First-principles data

Fd-3m NdPt2(110) on Ia-3 Ho2O3(110) by r²SCAN+rVV10 with HSE06 band edges (remark: this method failed a lab check: a barrier's change between two metals on one substrate; 4f levels left out) => electron barrier 1.47 eV, hole barrier 4.06 eV
fcc Cu (111)/monazite NdPO₄ (010) contact, coincidence cell 2 by r²SCAN+rVV10 with HSE06 band edges (remark: this method failed a lab check: a barrier's change between two metals on one substrate; 4f levels left out) => electron barrier 3.43 eV, hole barrier 4.08 eV